According to PBEsol, TiGeSi2O8 in Immm, No. 71 (under biaxial strain of +0.8% in the (001) plane) has a cell volume per atom of 9.0 Å3/atom.
At the HSE06 level, Ti2Ta5Hf in I4/mmm shows a cell volume per atom of 18.3 Å3/atom.